Computed values

| crystal | space group | system | functional | remark | result |
|---|---|---|---|---|---|
| P on N's site in free-standing monolayer ZrNCl (β) | - | - | HSE06 | such sites, shapes and spins missed their lab check | net spin moment (charge +2) 0.0 μB; distance from the P atom to its nearest neighbour, N (charge +2) 1.76 Å; Bader charge of the P atom (charge +2) -0.33 e; net spin moment (charge +1) 1 μB; distance from the P atom to its nearest neighbour, Zr (charge +1) 2.43 Å; Bader charge of the P atom (charge +1) -0.94 e |
| the aqueous cleavage of the Si-Si bond of Si(OH)2-Si on an edge of a ten-atom cage cut from silicon and capped with H, as on a (100) face (a cluster model of silicon) by water (helped by H3PO4) | - | 3 further explicit waters, etchant at 1 mol/L, associative path | ωB97M-V/SMD//B3LYP-D4 | this method missed its lab check | Gibbs energy of the product complex relative to the separated reactants (25 °C) -67.3 kJ/mol |
| Mo on Ti sites of the (131) twin boundary in the C54 polymorph of TiSi₂ | - | solute loading 2.74 atoms nm⁻², a the shortest axis, c the longest | LAK + Landauer transport | the same calculation in r2SCAN missed its lab check on pure metals' clean boundaries; the solute hardly binds there; the solute's site lies off the boundary plane; may not be converged | specific resistance added to the clean boundary's 0.74 fΩ m²; specific resistance 2.65 fΩ m²; mean electron reflection probability 62.5 %; Landauer conductance per area 0.2357 ×10¹⁵ S/m² |
| Si₀.₅Ge₀.₅(100)-(2×1) with the dangling bond of every dimer atom saturated by one H | - | F atom (in F3S; bonded to S; F-S 1.59 Å) of reacted SF4 (split into F3S (on Ge) and F (on Si)), adsorbed at a surface density of 0.82 × 10¹⁴ per cm² | PBEsol ΔSCF on r2SCAN+rVV10 geometries | not checked against measurements; one random arrangement of the alloy; other products may be lower; less sure, as electrons probably drifted into a level that the hole pulls down | core-level F 1s binding-energy shift (relative to F bonded to S in gaseous SF4, a mean over 4 such atoms) -2.91 eV |
| scission of the germanium–oxygen bond in Ge(OH)₃-OSiH₃ (a molecular model for the oxide of SiGe) by H₃PO₄ in water | - | 4 additional explicit water molecules, 1 M etchant, associative mechanism | ωB97M-V/C-PCM//B3LYP-D4 | this method missed its lab check | Gibbs energy barrier at 25 °C (largest rise from the reactants or any minimum reached first) 52.2 kJ/mol; log10 of the Eyring rate per bond in s⁻¹ (25 °C, 1 mol/L of etchant) 3.7 |
| cyclo[C(CH₃)CCCHCH(O)]* on Ir(100) | - | - | r2SCAN+rVV10//rev-vdW-DF2 | the same calculation in rev-vdW-DF2 missed its lab check | formation energy (against CH4(g), H2O(g) and H2(g)) 6.40 eV |
| pristine TiN(100) after an uptake of 1.4 H atoms nm⁻² | - | recoil ejection of TiH from the surface, TiH launched as a whole with 8.95 eV along the outward normal, its Ti having 5 bonds to surface N and lying 1.75 Å below the outermost atom, 0.71 nm² surface cell, T = 0 K, single trajectory | r2SCAN molecular dynamics | - | magnetic moment within the TiH's atomic spheres (at 8.8 fs) 0.00 μB; magnetic moment within the TiH's atomic spheres (at 19.3 fs) 0.76 μB; magnetic moment within the TiH's atomic spheres (at 29.8 fs) 1.27 μB; magnetic moment within the TiH's atomic spheres (at 43.3 fs) 1.59 μB; magnetic moment within the TiH's atomic spheres (at 62.8 fs) 1.97 μB; magnetic moment within the TiH's atomic spheres (at 88.3 fs) 2.04 μB |
| Ag segregated at the Σ7 (321)[1̄11] symmetric tilt grain boundary in fcc Rh | - | Rh substitutional site, 1.9 Å off the boundary plane, 1 solute/0.81 nm² | r2SCAN | this method missed its lab check | segregation energy from a substitutional site in bulk Rh (negative if bound) -0.27 eV |
| near-interfacial Cl_i defect in an a-HfO₂/a-In₃GaZn₂O₈ stack | - | located 0.3 Å inside the amorphous In₃GaZn₂O₈ layer from interface 2, coordinated by 1 O + 1 Zn at charge +1 and by 2 Hf + 1 Zn at charge -1 | HISS | one site in one model; includes a wider rearrangement of the stack; the defect moves or rebonds away from this site; not converged with the cell's size; the same calculation in HSE06 missed its lab check | effective correlation energy U (charge 0) -1.47 eV |
| Al₃Nb | I4/mmm | He bound to the Al vacancy, most stable of the nonequivalent Al vacancy sites | RPBE on rescaled r2SCAN geometries | not checked against measurements | log10 of the vacancies per host atom needed to trap half of the He (100 °C) -31.3; log10 of the vacancies per host atom needed to trap half of the He (400 °C) -17.7; log10 of the vacancies per host atom needed to trap half of the He (800 °C) -11.5 |
| CCHCHCHC on Al/Ir-terminated IrAl(110) with 15.6 preadsorbed Al atoms/nm² | - | lateral cell area: 1.02 nm² | rev-vdW-DF2 | - | shortest bond from adsorbate C to surface Al 1.95 Å; longest C-C bond length within the adsorbate 1.47 Å; longest C-H bond length within the adsorbate 1.10 Å |
| NH₂/H-terminated Si(100)-(2×1) (one of each per dimer, all NH₂ on the same side of the dimer row) | - | band of the rock of CH3 bonded to Si (mixed with the antisymmetric Si-C stretch of CH3 bonded to Si; the 2nd highest in wavenumber of 3 such; 2 modes per cell) at the reacting site after the step N-H* + SiMe3(NMe2) → N-SiMe3* + HNMe2, A_cell = 1.2 nm² | PBEsol | not checked against measurements; the product may have lower forms; rough, from few k-points | infrared intensity (per cell, summed over both in-plane directions) 55 km/mol |
| gas-phase abstraction Rh(cod)Cp + F → Rh(cyclo[CH2CH2CHCHCH2CHCHCH])Cp + HF | - | cod: 1,5-cyclooctadiene | ωB97X-D3(BJ) | - | Hirshfeld charge on the Rh in the first product 0.35 e; F-H distance (new bond in the second product) 0.93 Å; F-H Mayer bond order (new bond in the second product) 0.97; Hirshfeld charge on the F in the second product -0.22 e |
| β-Si₃N₄(0001) terminated with 6.0 NH₂ and 6.0 NH groups per nm² | - | reaction N-SiH2Cl* + H → N-SiH2* + HCl (ligand's removal by a hydrogen atom; following N-H* + SiH2Cl2 → N-SiH2Cl* + HCl; the grafted Si is bonded to one NH of the surface), lateral cell area of 1.50 nm² | r2SCAN+rVV10 | not checked against measurements | adsorption energy before reaction (negative if bound) -0.19 eV; reaction energy (from the separated reactants to the separated products) 0.37 eV; reaction energy (from the separated reactants to the adsorbed products, before desorption) 0.24 eV; desorption energy of the gaseous product 0.14 eV |
| the gas-phase ion-pair formation e⁻ + WO2(NEt2)2 → WO(NEt2)2⁺ + O⁻ + e⁻ | - | - | ωB97M-V//ωB97X-D3(BJ) | not checked against measurements | thermochemical threshold energy at 0 K 11.81 eV |
| substitutional B on the W site in amorphous W₆₄B₂₀N₁₆ | - | mean value over the sites sampled | RPBE on r2SCAN geometries | not checked against measurements; a learned potential made the glass | substitution energy (against bulk B and bulk W) 1.11 eV |